Calculated properties

According to r2SCAN on r2SCAN+rVV10 geometries, a surface Mo atom (bonded to 10 Mo, and to Cl and Si of the adsorbate; 0.1 Å above the adsorbate-free surface's top heavy atom; one of 3 alike) beside reacted SiMeCl3 (split into CH3Si (on Mo) and 3 × Cl (on Mo)) on bare Mo(110) slab (surface coverage 0.89 nm⁻²) (remark: other products may be lower) has a ground-state partial charge on Mo from Bader analysis of 0.27 e, a final-state Bader charge of Mo, including the core-hole charge of -0.18 e and a highest minus lowest initial-state Mo 3d5/2 core-level shift (CLS) among like atoms of 0.15 eV.